t-phase HfO$_{2}$ (space group P42/nmc) with 6.25 cation% Al and 6.25 cation% V, σ = 0, single SQS configuration, Hf$_{28}$Al$_{2}$V$_{2}$O$_{64}$; r2SCAN+rVV10 (remark: the tetragonal cell is distorted, and is tetragonal only on average); mean q$_{B}$(Al) 2.59 e; mean q$_{B}$(Hf) 2.74 e; mean q$_{B}$(V) 2.32 e; mean q$_{B}$(O) -1.35 e
gas-phase protolysis Ir(acac)(CO)2 + HN(CH3)2 → Ir(N(CH3)2)(CO)2 + Hacac, Hacac: acetylacetone (enol), acac: acetylacetonate; ωB97X-D3(BJ); distance between the newly bonded Ir and N atoms in the first product 1.91 Å; Mayer bond order between the newly bonded Ir and N atoms in the first product 1.10; Hirshfeld partial charge on the Ir atom of the first product 0.06 e; H-O bond length in the second product (bond formed by the reaction) 1.01 Å; MBO(H–O) for the new bond in the second product 0.86
gas-phase ligand-exchange intermediate (reactants Ga(C$_{2}$H$_{5}$)$_{3}$ + AlH$_{3}$, products GaH(C$_{2}$H$_{5}$)$_{2}$ + AlH$_{2}$(C$_{2}$H$_{5}$)), S = 0, new bonds formed and old bonds not yet broken; PBE0-D3(BJ)//ωB97X-D3(BJ) (remark: not checked against measurements); enthalpy change from the free reactants at 298 K -111.8 kJ mol⁻¹
SiClI2 adsorbed on Si-terminated ZrSi2(021) (axes c < a < b); RPBE//rev-vdW-DF2 (remark: the same calculation in rev-vdW-DF2 missed its lab check); ΔE$_{form}$ (ref. HCl(g), SiH$_{4}$(g), HI(g), H$_{2}$(g)) -2.11 eV
gaseous CH2FI⁺, doublet, cation of: fluoroiodomethane; ωB97X-D3(BJ); Hirshfeld charge on C 0.10 e; net charge on each H atom from Hirshfeld population analysis 0.11 e; Hirshfeld charge on F -0.02 e; Hirshfeld charge on I 0.70 e; unpaired spin population on carbon from Hirshfeld analysis 0.02; unpaired spin population on each hydrogen from Hirshfeld analysis 0.01
elementary step SiCl$_{2}$* → SiCl* + Cl* at the Si/Ti-terminated (0001) surface of Ti$_{5}$Si$_{3}$; rev-vdW-DF2 (remark: the program warned about an electronic state; the barrier may be too low, as DFT didn't follow the whole path; the saddle is mainly another motion than the bond's breaking); transition-state Si–Cl bond length for the bond being broken 3.13 Å; magnitude of the TS imaginary frequency with the slab atoms held fixed 19 1/cm; net atomic Bader charges summed over the adsorbate in the transition state -1.14 e; zero-point energy correction to the forward activation energy -0.01 eV
an extra Ca atom in organosilicate glass (SiCOH) with one methyl group to three Si, charge +2, Fermi level at mid-gap, mean over cells' lowest sites; HSE06 on r2SCAN geometries (remark: not checked against measurements; the glass is a bond-switching model); incorporation energy relative to an isolated Ca atom -3.46 eV
a fault with a vector of about [0.25 -0.5 0.25], which began as the Al-rich antiphase boundary on (1 0 1) with displacement vector 1/2[1 -1 0] in L12 Al3Lu; DFT-r2SCAN (remark: not checked against measurements; it slid to another displacement vector as it relaxed); E$_{APB}$ with the Al chemical potential fixed at its elemental value 0.366 J/m²
clean (110) surface of tungsten, reaction [C4H10O3P]* + MoCl5 → Cl* + [C4H10O3P]MoCl4* at a full inhibitor layer of butylphosphonic acid (bound by BuPO3H2 → PC4H10O3* + ½ H2; 5.4 per nm²), less one molecule per cell,, supercell area 1.48 nm², p$_{gas}$ = 10 Pa; transition-state theory on optB88-vdW//r2SCAN+rVV10 (remark: not checked against measurements; from a constrained structure, not a true saddle; the adsorbed precursor is ionized, so this holds only at about one per cell; the reference layer relaxed to a lower form; the top may be a constrained point on the way into the layer; with estimated vibrations); Arrhenius activation energy of the reaction from the adsorbed state at 400 °C 0.44 eV; log10 of the first-order rate constant for reaction of the adsorbed species, in s⁻¹, at 400 °C 8.1; log10 of forward reaction events per site per second at 400 °C, disregarding the reverse reaction 4.1
gaseous B(OEt)3; PBE0-D3(BJ); B-O internuclear separation (center-ligand) 1.364 Å; q$_{IAO}$ of the central B 0.67 e; atoms-in-molecules (AIM) charge of the central B atom 2.38 e
the reaction cyclo[CH(SiI)CHCHCHCH]* → (Cp)* + SiI* on Si-terminated NbSi2(10-12); r2SCAN+rVV10//rev-vdW-DF2 (remark: the same calculation in rev-vdW-DF2 missed its lab check; the barrier may be too low, as DFT didn't follow the whole path); energy barrier for the surface reaction from the adsorbed initial state 0.60 eV
a free-standing (11-20) film of 6 cation layers cut from α (corundum, R-3c) Al2O3, indexed on a 4.8 × 4.8 × 13.0 Å cell, with 1 × (O replaced by 2 F) on each face per 36 Å² cell; one-shot HSE06 on r2SCAN+rVV10 orbitals and geometries (remark: not checked against measurements); surface energy per unit area (mean of both faces, relative to the crystal and free HF and H2O at 0 K) 0.76 J/m²; energy relative to the bulk α (corundum, R-3c) phase and free HF and H2O at 0 K 140.1 meV per cation; reaction energy relative to the bare film per O replaced by 2 F, consuming HF and releasing H$_{2}$O (negative if favorable) -3.036 eV; ionization energy shift with respect to the bare film (referenced to the bulk band edge, average of both faces) -0.23 eV
Ru(0001)-(2×2) with 0.25 ML of O in hcp sites, C atom (bonded to 2 H, C and Si) of intact adsorbed Si(nPr)Cl3, 0.99 nm⁻² coverage; RPBE ΔSCF on r2SCAN+rVV10 geometries (remark: its lab check passed, but had no case like this; at best metastable, as a reacted form is lower); C 1s binding energy (referenced to the Fermi level, calibrated to one measured line) 284.51 eV
the gas-phase dissociation BMe3(AsH3)⁺ → BMe2(AsH3)⁺ + CH3; ωB97M-V//ωB97X-D3(BJ) (remark: not checked against measurements); dissociation energy at 0 K 0.34 eV
atomic Al adsorbed on Al/Sc-terminated Al3Sc(111) precovered with 13.8 Al per nm², 1.16 nm² cell; RPBE//rev-vdW-DF2 (remark: the same calculation in rev-vdW-DF2 missed its lab check on clean surfaces); formation energy with solid elemental Al as reference 0.41 eV; weakening of adsorption relative to the clean surface (positive if weaker) 0.32 eV
initially bare Ge(100), with buckled dimers (p(2×2)), after adsorbing 6.3 H per nm², removal of one surface atom as GeH2(g), 1.28 nm² cell; r2SCAN+rVV10 (remark: not checked against measurements; an upper bound); energy of removal at the most favourable site found, using surface ligands where any are needed 5.28 eV
reaction Ir(acac)3(g) + 9/2 Al(CH3)2Cl(g) → IrAl3(s) + 3/2 AlCl3(g) + 3 CH2CCHCCH(g) + 6 CO(g) + 27/2 H2(g) + 3 CH3(g), acac: acetylacetonate; ωB97M(2) with measured sublimation enthalpies and rev-vdW-DF2's formation energy of the solid (remark: the same calculation in ωB97M-V missed its lab check); enthalpy change of the reaction at 298 K 23.83 eV
polar Pca2₁ phase of Hf$_{0.5}$Zr$_{0.5}$O$_{2}$ with 3.12 cat.% Mg and compensating vacancies on 1.56% of O sites, (111) thin film, in-plane biaxial strain -2%, one Zr$_{16}$Hf$_{15}$MgO$_{63}$ quasirandom supercell, homogeneous ferroelectric switching with the path passing through the tetragonal polymorph; DFT-PBEsol (remark: not checked against measurements; the tetragonal structure is distorted); ΔE$_{sw}$ (switching barrier) 39.9 meV per formula unit; ΔE(reversed − initial), same dopant site occupancy 12.9 meV per formula unit; ferroelectric polarization P$_{s}$ along c, half of the total reversal 2P_s 53.1 μC/cm²
Ar–Rh pair (neutral atoms, isolated), lowest state found, referenced to the free atoms; scalar-relativistic PBE0 (remark: not checked against measurements); pair interaction energy at an interatomic distance of 2 Å 1.169 eV; pair interaction energy at an interatomic distance of 2.2 Å 0.478 eV; pair interaction energy at an interatomic distance of 2.4 Å 0.315 eV; pair interaction energy at an interatomic distance of 2.6 Å 0.231 eV; pair interaction energy at an interatomic distance of 2.8 Å 0.121 eV; pair interaction energy at an interatomic distance of 3 Å 0.064 eV
Pca2_1 ZrO$_{2}$:Si (6.25% of cation sites) with the dopants placed in successive adjacent cation planes perpendicular to the polar phase's c axis, stress-free Zr$_{30}$Si$_{2}$O$_{64}$ supercell, uniform polarization switching through the Pbcm phase, oxygen passing through the cation planes; r2SCAN+rVV10; saddle-point volume per cation site 32.90 Å³; computed band-gap energy (at the transition state) 3.67 eV
gaseous TeCl(NCO), name: chloro(isocyanato)tellurium; ωB97X-D3(BJ); zero point energy (ZPE) 0.386 eV; harmonic frequency of the softest vibrational mode 11 1/cm; highest harmonic vibrational frequency 2336 1/cm
TiSi2 (Cmcm), O trapped at a vacancy of Si, the lowest of the inequivalent Si sites, O next to 1 Si and 2 Ti; r2SCAN+rVV10 on rescaled r2SCAN geometries (remark: not checked against measurements); E$_{b}$ of interstitial O to the vacancy (no ZPE, E$_{b}$ > 0 for attraction) 1.21 eV; O–vacancy binding energy (relative to interstitial O, positive for attraction, with r2SCAN ZPE correction) 1.23 eV
reaction Rh(C2H4)2(Cp)* → Rh(C2H4)2* + (Cp)* on Rh(111) precovered with 12.7 H per nm², cell cross-section 1.57 nm^2; harmonic transition-state theory on RPBE//rev-vdW-DF2 (remark: any barrier to entering the layer is left out; DFT didn't follow the whole path; the saddle is mainly another motion than the bond's breaking; may be too fast, as any rise to the separated fragments isn't counted); log10 of the reactive sticking coefficient at 300 °C, neglecting site blocking by the layer -15.4
bare Mo(110), surface Mo atom (bonded to H and 10 Mo, and to C and Pt of the adsorbate; 0.1 Å above the adsorbate-free surface's top heavy atom) beside intact adsorbed Pt(MeCp)Me3, coverage 0.89 per nm²; r2SCAN+rVV10 (remark: partly dissociated, with a bond stretched by over 18%); bond length d(Mo-H) 2.03 Å; min. Mo-Mo bond distance 2.68 Å; longest Mo-Mo bond distance 3.34 Å; Mo–C bond length to the adsorbate 2.46 Å; Mo–Pt bond length to the adsorbate 2.69 Å
dissociation of C$_{2}$H$_{2}$* into CHC* and H* on the Si-terminated TiSi(210) surface (lattice parameters b < c < a); rev-vdW-DF2 (remark: this method missed its lab check); energy barrier for the surface reaction from the adsorbed initial state 1.34 eV; transition-state energy referenced to the vapour-phase reactant -1.24 eV
gas-phase reaction Ga(vinyl)Cl2 → GaCl2 + vinyl; a collision-limit estimate on CCSD(T)//PBE0-D3(BJ) (remark: not checked against measurements); upper bound on log10(k∞/s⁻¹) at 200 °C -19.9; upper bound on log10(k∞/s⁻¹) at 300 °C -13.1; upper bound on log10(k∞/s⁻¹) at 400 °C -8.4
oxidative addition RhCl(CO)$_{2}$(g) + CH$_{4}$(g) → RhH(CH$_{3}$)Cl(CO)$_{2}$(g); r2SCAN-D4//ωB97X-D3(BJ) (remark: the same calculation in ωB97M-V missed its lab check on transition metals' reaction enthalpies); ΔH of reaction at 298 K 41.3 kJ mol⁻¹
amorphous InGaZnO$_{4}$ quenched at 3 K/ps, Ga atom (neighbours O at 1.82, 1.82, 1.84 and 1.87 Å; nearest metal Zn at 2.99 Å), undefected host, quenched structure no. 5; DFT-r2SCAN (remark: not checked against measurements; a learned potential made the glass); initial-state Ga 1s binding energy relative to the average for gallium in the defect-free film -0.56 eV
gas-phase dissociation Hacnac⁻ → CH3NHC(CH2)CHC(O)CH3 + H⁻, parent molecule: 4-methylamino-3-penten-2-one; ωB97M-V//ωB97X-D3(BJ) (remark: not checked against measurements; more diffuse functions might bind the anion more; the ion is at best metastable; a dipole-bound anion wouldn't show in this basis); dissociation energy at 0 K 2.68 eV
amorphous In-Ga-Zn oxide (In:Ga:Zn = 1:1:4), In atom (bonded to 5 O; to 6 O without the defect; 2.29 Å from the defect) at an O vacancy (charge 0; the missing O was bonded to 1 In and 3 Zn; nearest metals Zn at 1.5 Å, Zn at 1.7 Å, Zn at 1.8 Å, In at 2.3 Å and Zn at 3.3 Å); HSE06 on r2SCAN geometries (remark: such values missed their lab check, which had only other elements; a learned potential made the glass); ¹¹⁵In quadrupolar coupling constant C_Q -413 MHz
thermal ALD, film: IrAl, starting surface: IrAl(110), mixed Al/Ir termination, pulse sequence: IrH(PF$_{3}$)$_{4}$, AlI$_{3}$, H$_{2}$, doses: 10 Pa for 2 s then 100 Pa for 10 s then 100 Pa for 10 s, with 5 s purges; a mean-field microkinetic model on RPBE//rev-vdW-DF2 (worse than guessing on published processes) (remark: this model missed its lab check; growth from the precursor alone may be false; no growth of IrAl; that may be false, as this functional puts deposition too far uphill); net Al deposition per ALD cycle at 100 °C 0.00 atoms/nm²; net Ir deposition per ALD cycle at 100 °C 0.00 atoms/nm²; net Al deposition per ALD cycle at 200 °C 0.00 atoms/nm²; net Ir deposition per ALD cycle at 200 °C 0.00 atoms/nm²; net Al deposition per ALD cycle at 300 °C 0.00 atoms/nm²; net Ir deposition per ALD cycle at 300 °C 0.00 atoms/nm²
amorphous Ga-Zn oxide (Ga:Zn = 5:1), O atom (neighbours Ga at 1.85 Å (which has 5 O), Ga at 1.89 Å (5 O), Ga at 1.89 Å (5 O); 3.82 Å from the defect) at an O vacancy holding one H (charge -1; as H on metal; the missing O was bonded to 2 Ga and 1 Zn; nearest metals Ga at 1.2 Å, Ga at 1.8 Å, Zn at 2.5 Å, Ga at 3.3 Å and Ga at 3.3 Å); r2SCAN ΔSCF (remark: not checked against measurements; a learned potential made the glass; metals trap two of the electrons, and in HSE06 such forms are almost never as stable as charge +1; without the cell's charged background, about 0.2 eV higher per unit of positive charge); O 1s core-level binding energy shift relative to the O average in the defect-free film -0.22 eV